| Compound | Symmetry | System | Method | Remark | Defect formation enthalpy ΔHf [eV] |
|---|---|---|---|---|---|
| SnGe5 | P3m1 | neutral Ge vacancy (site 5 of 5), 24-atom cell, Ge-rich | LAK | doubtful: it includes the strain energy of another functional's geometry | 1.26 |
| Mg₂CdZnO₄ | Cm | V_O× (site 2 of 8), 32-atom host supercell, chemical potentials taken from the elemental phases | MACE-MPA-0 (machine-learned potential) | - | 4.37 |
| Al₅P₄As | Cm | V_P× (site 1 of 2), 30-atom host supercell, chemical potentials taken from the elemental phases | PBE+D3 | doubtful: it includes the strain energy of another functional's geometry | 4.28 |
| NaNO2 | Imm2 | neutral N vacancy, 32-atom cell, from the pure elements | r²SCAN | - | 1.45 |
| SnGe₇Si₄ | P3m1 | V_Ge× (site 2 of 7), 36-atom host supercell, chemical potentials taken from the elemental phases | BLYP | doubtful: it includes the strain energy of another functional's geometry | -0.35 |
| Mo₂S₃Te | P3m1 | V_S× (site 1 of 3), 24-atom host supercell, chemical potentials taken from the elemental phases | LDA | doubtful: it includes the strain energy of another functional's geometry | 3.70 |
| ZnO | F4̄3m | Hᵢ×, supercell size: 32 atoms, chemical potential limit: O-rich | LDA | doubtful: it includes the strain energy of another functional's geometry | 0.42 |
| NbWS₃Se | P3m1 | S_W×, 24-atom host supercell, chemical potentials taken from the elemental phases | PBE+D3(BJ) | - | 5.25 |